Simulation summary

α-Al2O3(0001), hydroxylated, 15.3 bridging OH groups/nm², reaction O-H* + Ni(acac)2 → O-Ni(acac)* + Hacac (first ligand exchange), 1.37 nm² cell / RPBE//r²SCAN+rVV10 (remark: r2SCAN+rVV10 missed its lab check on barriers; a spin crossing wasn't calculated) / apparent barrier referenced to separated reactants 2.18 eV / energy barrier of the reverse surface reaction, from adsorbed products 0.38 eV
MgSiO3 with an amorphous structure, reaction Si-O + H2 → Si-H + H-O of one molecule with one Si-O bond, at one 1.62 Å bond picked for a low product, with the attacked Si bonded to 4 O, and the leaving O to 1 Si and 2 Mg at angles of 91° and 170° to the bond / r²SCAN on r²SCAN+rVV10 geometries (remark: barely checked against measurements; a learned potential made the glass; other bonds change too; probably about 0.2 eV too low, to judge by coupled cluster on molecules; the search is unsure in glasses with a metal) / ETS (vs. free gas + empty glass) 2.67 eV
BSG oxide with a 4:15 B-to-Si atomic ratio (simulation cell Si30B8O72), reaction Si-O + NH3 → Si-NH2 + H-O of one molecule with one Si-O bond, at one 1.63 Å bond picked for a low transition state and for a low product, with the attacked Si bonded to 4 O, and the leaving O to 1 B and 1 Si at an angle of 137° to the bond / r²SCAN on r²SCAN+rVV10 geometries (remark: barely checked against measurements; the glass is a bond-switching model; probably about 0.2 eV too low, to judge by coupled cluster on molecules) / ETS (vs. free gas + empty glass) 0.53 eV / transition-state energy above the molecule's lowest state beside the bond 0.57 eV
InGaZnO4 with an amorphous structure, reaction In-O + NH3 → In-NH2 + H-O of one molecule with one In-O bond, lowest found in a search over such bonds / PBE0-D3(BJ) on r²SCAN+rVV10 geometries (remark: barely checked against measurements; a learned potential made the glass; probably about 0.2 eV too low, to judge by coupled cluster on molecules; the search is unsure in glasses with a metal) / ETS (vs. free gas + empty glass) 0.61 eV